Simulation summary

Formula, Case, Theory, Remark, Result
B solute occupying an interstice in the Σ3 (111)/[1-10] symmetric tilt GB of bcc W, "one B atom per 0.17 nm² of boundary, pulled along its normal at 0 K with the lateral lattice held, 30-site bicrystal 4.5 Å across at its narrowest with boundaries 14 Å apart, strain counted from the clean bicrystal's length, tension positive", RPBE, -, normal stress at 18% strain 38.2 GPa; normal stress at 21% strain 40.4 GPa; normal stress at 24% strain 41.3 GPa
interstitial B at the Σ5 (310)[001] symmetric tilt grain boundary in bcc Mo, "one B atom per 0.31 nm² of boundary, pulled along its normal at 0 K with the lateral lattice held, 52-site bicrystal 5.2 Å across at its narrowest with boundaries 13 Å apart, strain counted from the clean bicrystal's length, tension positive", GGA-PBEsol, not fully relaxed, normal stress at 16.5% strain 22.6 GPa; normal stress at 18% strain 21.8 GPa
Bi substituting for Cu at the Σ5 (210)[001] symmetric tilt grain boundary in fcc Cu, "one Bi atom per 0.14 nm² of boundary, pulled along its normal at 0 K with the lateral lattice held, 30-site bicrystal 3.6 Å across at its narrowest with boundaries 12 Å apart, strain counted from the clean bicrystal's length, tension positive", r²SCAN, -, normal stress at 18% strain 9.8 GPa; normal stress at 19.5% strain 10.6 GPa